Calculated properties

The band of the symmetric C-H stretch of CH3 bonded to N (2 modes per cell) at the reacting site after the step SiMe3(NMe2) → SiMe3* + NMe2* on pristine Au(111) (lateral cell size 1.2 nm²) was studied in r²SCAN+rVV10 (remark: the real surface's full reconstruction is left out; the product may have lower forms), where its ⟨d⟩ of the stretching bonds equals 1.099 Å and its k∥ (Cartesian, interatomic, along the bond) equals 27.7 eV/Å².

Within RPBE//rev-vdW-DF2, the reaction Rh(CH2CHCH2)(CO)2* → Rh(CH2CHCH2)(CO)* + CO* on Si-terminated MnP-type RhSi(011) (axes b < a < c) precovered with 7.6 CH3 per nm² (1.58 nm² cell) (remark: the barrier may be far too high, as the path may not begin at the reactant's lowest pose; the layer rearranges into a higher form than its reference, and a lower one may exist; the search may have missed a lower arrangement of the layer) is found to have an Ea,app (from the gas-phase reactant) of 3.31 eV.